Calculated properties

At the LAK level, neutral interstitial phosphorus (P_i) in ordered GaP0.25Sb0.75 (No. 38) (32-atom cell, from the pure elements) (remark: doubtful: it includes the strain energy of another functional's geometry) shows a defect formation energy of 2.4 eV.
According to r2SCAN, a neutral oxygen monovacancy (V_O) (site 3 of 3) in SiO2 (No. 46) (48-atom cell, O-rich) has a defect formation energy of 5.6 eV.
At the PBEsol level, a neutral nitrogen monovacancy (V_N) (site 4 of 8) in ordered In0.5Ga0.5N (No. 156) (48-atom cell, from the pure elements) shows a defect formation energy of 1.6 eV.
According to PBEsol+D3, neutral aluminum on the antimony site (Al_Sb) in ordered AlAs0.5Sb0.5 (No. 160) (28-atom cell, from the pure elements) (remark: doubtful: it includes the strain energy of another functional's geometry) has a defect formation energy of 2.5 eV.
According to r2SCAN, a neutral nitrogen monovacancy (V_N) in Hf2CN (No. 164) (36-atom cell, from the pure elements) (remark: doubtful) has a defect formation energy of 2.8 eV.
At the rVV10 level, a neutral Ta vacancy in VTaC2 (R-3m) (28-atom cell, from the pure elements) (remark: doubtful: it includes the strain energy of another functional's geometry) shows a defect formation energy of 3.4 eV.
According to PET-OMAD-S (machine-learned potential), neutral copper on the aluminum site (Cu_Al) (next to 6 Cu and 2 Ru) in RuCuAl2 (No. 38) (24-atom cell, from the pure elements) has a defect formation energy of 0.8 eV.
At the PET-OMAD-S (machine-learned potential) level, a neutral selenium monovacancy (V_Se) (site 2 of 4) in TaW3Se8 (No. 187) (36-atom cell, from the pure elements) (remark: doubtful: it includes the strain energy of another functional's geometry) shows a defect formation energy of 3.3 eV.
According to MACE-MPA-0 (machine-learned potential), a neutral nitrogen monovacancy (V_N) (next to 4 Al) in ScAl2N3 (No. 186) (48-atom cell, from the pure elements) has a defect formation energy of 4.9 eV.
According to r2SCAN+rVV10, a neutral silicon monovacancy (V_Si) (site 3 of 6) in ordered Ge0.4Si0.6 (No. 44) (30-atom cell, Ge-rich) has a defect formation energy of 3.5 eV.
According to PBE, a neutral Zn vacancy in LiZnNbO4 (P4122) (28-atom cell, from the pure elements) (remark: doubtful: it includes the strain energy of another functional's geometry) has a defect formation energy of 6.3 eV.
At the SCAN level, neutral interstitial oxygen (O_i) in SiCO4 (No. 20) (24-atom cell, from the pure elements) (remark: doubtful: it includes the strain energy of another functional's geometry) shows a defect formation energy of 2.0 eV.